crystal; space group; system; functional; result
F8 Ge1 Ir1; P-31m; -; r²SCAN+rVV10; calculated smallest direct gap 0.57 eV
Na1 Nb1 O6 Sr1 V1; I4_122; double counting: following, bands: r2scan, kelvin: 600; r²SCAN+DMFT at 600 K; smaller of the magnetic-ion shares of the valence and conduction band edge states in DMFT, taken as 0 when no gap exists or a wide band sets it 0.00 %
Al5 Mg1 Ni1; P2/m; -; r²SCAN; magnetic moment 0.00 μ_B/atom
Fe7V3O16; Cm; -; r²SCAN+U; compression modulus 166 GPa
ordered GeSe0.5S0.5; R3m; -; rev-vdW-DF2; magnetic moment 0.00 μ_B/atom
Al1 La3 Pd1 S7; P6_3; -; r²SCAN; formation energy -1.91 eV atom⁻¹
Ba3 Ni1 Te4; Pmmn; -; r²SCAN; "maximum on-site magnetic moment 0.72 Bohr magnetons; magnetisation μ0M 0.00 T; unsigned degree of spin polarisation at EF 0.00 %; FM stabilisation energy against the most favourable competing order -31 meV per magnetic atom"
Hf3WN6; P-31c; -; r²SCAN; mean atomic volume 12.4 Å^3/atom